DFT results

- F on O's site in amorphous InGaZnO4 of low density (5.24 g/cm³): HISS (remark: a learned potential made the glass; not checked against measurements; some of its traps are shallow in r2SCAN, and may ionise in a larger cell) standard deviation of the (+1/-1) charge transition level over sites 0.20 eV
- N_O in amorphous In-Ga-Zn-O (In:Ga:Zn = 1:2:1): HISS (remark: a learned potential made the glass; not checked against measurements, and a related check on crystals missed) standard deviation of the (+1/-1) charge transition level over sites 0.25 eV, RMS deviation of E(+1/-1) − E_V from its site average 0.28 eV